Q: What does transition-state theory on rev-vdW-DF2//r2SCAN+rVV10 give for the etch step (*Si)SiH3 + H2O(g) → *SiH + SiH3(OH)(g) (H2O breaking the last Si-Si back bond) on Si(111), with one H on each top Si atom (1.15 nm² cell) (remark: r2SCAN+rVV10 missed its lab check on barriers)?
A: The lg(r/s⁻¹) per free surface site at 25 °C, starting from the gas at a pressure of 1 Torr is -19.0, the lg(r/s⁻¹) per free surface site at 250 °C, starting from the gas at a pressure of 1 Torr is -9.9, the lg(r/s⁻¹) per free surface site at 600 °C, starting from the gas at a pressure of 1 Torr is -4.9 and the log10 k (k in s⁻¹) at 25 °C, starting from the adsorbed state is -12.1.